Simulation summary

We ran rev-vdW-DF2 on a hafnium atom occupying a strontium lattice site (Hf_Sr) in cubic barium strontium oxide BaSr2O [Fd-3m] (sublattice concentration 1/16) (remark: doubtful: the moment doesn't fit the electron count, so bands are partly filled on this k-mesh) and found that its net spin moment of the cell is 1.304 μB and its largest spin moment on one atom is 0.124 μB.

We ran TPSS on the neutral potassium vacancy (V_K) in perovskite potassium nickel trifluoride (calculated in a cell of 40 atoms) (remark: doubtful) and found that its net spin moment of the cell is 0.003 μB and its largest spin moment on one atom is 1.666 μB.

When a neutral strontium-on-cesium antisite defect (Sr_Cs) (14-fold site) in tetragonal ordered CsSrAs0.5Sb0.5 [P4mm] (calculated in a cell of 24 atoms) is calculated with mBEEF (remark: doubtful), the net spin moment of the cell is 0.926 μB.

We ran r2SCAN on a boron atom occupying a silicon lattice site (B_Si) in tetragonal AgAlSiO4 [I-4] (sublattice concentration 1/5) and found that its net spin moment of the cell is 1 μB and its largest spin moment on one atom is 0.137 μB.

We ran r2SCAN on a tin atom occupying a cadmium lattice site (Sn_Cd) in chalcopyrite cadmium silicon arsenide [I-42d] (sublattice concentration 1/8) (remark: doubtful) and found that its net spin moment of the cell is 0.296 μB and its largest spin moment on one atom is 0.047 μB.

When a phosphorus atom occupying a sulfur lattice site (P_S) (5-fold site) in orthorhombic rubidium aluminum sulfide RbAlS2 [Ama2] (sublattice concentration 1/16) is calculated with r2SCAN, the net spin moment of the cell is 1 μB and the largest spin moment on one atom is 0.444 μB.

We ran r2SCAN-L on a nitrogen atom occupying an oxygen lattice site (N_O) (2-fold site) in trigonal CsFeS2O8 [P-3] (4.17% N doping) (remark: not the ground state) and found that its net spin moment of the cell is 14 μB and its largest spin moment on one atom is 4.050 μB.

We ran AK13 on a neutral Sb-on-Ag antisite in Fr3K2AgSb2 [R-3m] (32-atom cell) and found that its net spin moment of the cell is 2 μB and its largest spin moment on one atom is 0.337 μB.

We ran r2SCAN on a chromium atom occupying a germanium lattice site (Cr_Ge) in orthorhombic copper germanate (sublattice concentration 1/6) (remark: not the ground state) and found that its net spin moment of the cell is 8 μB and its largest spin moment on one atom is 1.654 μB.

When an arsenic atom occupying a selenium lattice site (As_Se) in rhombohedral Ba3SeF3 [R-3] (sublattice concentration 1/4) is calculated with LDA, the net spin moment of the cell is 0.978 μB and the largest spin moment on one atom is 0.102 μB.

We ran r2SCAN+rVV10 on an iron atom occupying a titanium lattice site (Fe_Ti) in orthorhombic SrTiSi2O7 [Cmcm] (sublattice concentration 1/4) and found that its net spin moment of the cell is 4 μB and its largest spin moment on one atom is 2.977 μB.

We ran r2SCAN on N substituting for S in LaSF [P4/nmm] (1 in 8) and found that its net spin moment of the cell is 1 μB and its largest spin moment on one atom is 0.874 μB.